Within one-shot HSE06 on r2SCAN+rVV10 orbitals and geometries, a free-standing (010) film of 6 cation layers cut from polar orthorhombic (Pca21) Hf0.5Zr0.5O2 (polar axis c, Hf and Zr in alternate planes, 2×1 cell, bare, doped with 1 Sr for Hf and 1 O vacancy per 53 Å² cell, dopants in the second cation layer) (remark: the same calculation in r2SCAN+rVV10 missed its lab check; includes a lasting rearrangement of the host with the dopants in the middle; includes a rearrangement of a face with the dopants in the middle) is found to have a Sr segregation energy relative to the central layer of the film, negative for favorable segregation of 0.038 eV per Sr.